With GGA-PBE, we obtain for an elemental ruthenium(0001) slab (film thickness 17.2 Å) an average nearest-neighbour interatomic distance of 2.629 Å, a slab thickness between the outermost nuclei of 14.91 Å and a shortest nearest-neighbor distance of 2.597 Å.